Simulation summary

r2SCAN gives the lithium–lithium complex (Li_Ga–Liᵢ) in GaN (net charge -1 e) (remark: such values missed their lab check) an initial-state N 1s binding-energy shift from the perfect crystal (one atom 1.8 Å from the defect's centre) of -1.15 eV, an initial-state N 1s binding-energy shift from the perfect crystal (mean over 2 atoms 1.9 Å from the defect's centre) of -1.13 eV, an initial-state N 1s binding-energy shift from the perfect crystal (one atom 2.8 Å from the defect's centre) of -1.60 eV and an initial-state N 1s binding-energy shift from the perfect crystal (mean over 3 atoms 3.2 Å from the defect's centre) of -0.22 eV.